[r2SCAN] monoclinic O4RhSb (space group P2_1/c), (010) face, 4.6 Å film: ionization energy = 7.51 eV
[PBEsol] tetragonal Al2CaTe4 (space group I422), (100) face, 8.0 Å film: ionization energy = 5.70 eV
[LDA] BiGaSnTe (space group R3m), sheet, 1 layer (remark: doubtful): ionization energy = 4.32 eV
[HSE06] alpha-Ga2O3 (space group R-3c), (11-20) surface, 7.5 Å film: ionization energy = 8.17 eV
[HSE06] tetragonal Br4Cl2NiRb2 (space group I4/mmm), (101) face, 17.3 Å film (remark: doubtful: this k-mesh is coarse for a metal): ionization energy = 6.57 eV
[r²SCAN+rVV10+SOC] rhombohedral MgS4TeZn4 (space group R3m), (11-20) face, 3.9 Å film: ionization energy = 6.18 eV
[r2SCAN] rhombohedral InSSbSn (space group R3m), (11-20) face, 4.8 Å film: ionization energy = 5.15 eV
[PBEsol] trigonal rubidium iron molybdate (space group P-3), (10-10) face, 4.9 Å film (remark: not the ground state): ionization energy = 6.56 eV
[HISS] rhombohedral KS2Tb (space group R-3m), (11-20) face, 4.0 Å film: ionization energy = 6.07 eV
[r2SCAN] tetragonal HfO4W (space group I4_1md), (110) face, 9.6 Å film: ionization energy = 4.35 eV
[PBEsol] rhombohedral ordered K2.5Li0.5Sb (space group R-3m), (10-10) face, 5.1 Å film: ionization energy = 1.94 eV
[LDA] delafossite AgO2Sc (space group R-3m), (11-20) face, 6.4 Å film: ionization energy = 5.38 eV
[PBEsol+D3(BJ)] orthorhombic ordered Mg0.5Zn0.5S (space group Pnma), (001) face, 13.7 Å film: ionization energy = 5.74 eV
[HSE06+D3] triclinic GaS2 (space group P-1), nanosheet, 1 layer: ionization energy = 5.68 eV
[PBEsol] NaCaP (space group F-43m), (110) surface, 9.5 Å film: ionization energy = 3.84 eV
[PBEsol] magnesium dicarbide, slab cut parallel to the (110) plane, about 14 Å thick, with Ge for the outermost C: ionization energy = 5.28 eV
[LDA] Cs2AgAuCl6 (space group I4/mmm), (100) surface, 14.4 Å film: ionization energy = 6.43 eV
[HSE06] orthorhombic Cd2HgS2Se (space group Imm2), (010) face, 6.3 Å film: ionization energy = 6.05 eV
[r2SCAN] Hf4S4Se3Te, nanosheet: ionization energy = 5.84 eV
[HSE06] RhS3Sb, nanosheet: ionization energy = 5.55 eV
[v2-sregTM] PtSe2 (space group R-3m), sheet, 2 layers: ionization energy = 5.46 eV
[r²SCAN+D3(BJ)-ATM] In2SnTeO8 (space group Cmmm), (010) surface, 10.5 Å film: ionization energy = 7.63 eV
[r2SCAN] monoclinic AgF6FeK (space group C2), (100) face, 11.8 Å film: ionization energy = 7.70 eV
[HSE12+SOC] YBiV2O8 (space group I-4m2), (100) surface, 10.8 Å film: ionization energy = 8.31 eV
[HSE06] NaZnAsO4 (space group I-4), (100) surface, 10.2 Å film: ionization energy = 8.11 eV
[HISS] USb2O6 (space group C2/m), sheet, 2 layers: ionization energy = 6.83 eV
[HSE12s] orthorhombic AgBaSe3Y (space group Cmcm), (110) face, 4.0 Å film: ionization energy = 5.10 eV
[r2SCAN] Cs2TlVSe4 (space group I-42m), (100) surface, 12.7 Å film: ionization energy = 5.41 eV
[TASK] monoclinic rhodium bromide (space group C2/m), nanosheet, 4 layers: ionization energy = 6.26 eV
[LAK] monoclinic BiSbSnTe4 (space group P2/m), nanosheet, 2 layers: ionization energy = 4.71 eV
[rev-vdW-DF2] monoclinic CdCl2O2Pb2 (space group C2/m), nanosheet, 2 layers: ionization energy = 5.97 eV
[HSEsol] trigonal CdCo2F6 (space group P-31m), (10-10) face, 17.9 Å film (remark: doubtful: the cells may be in different spin or electronic states, so their differences needn't come from the stated change): ionization energy = 6.70 eV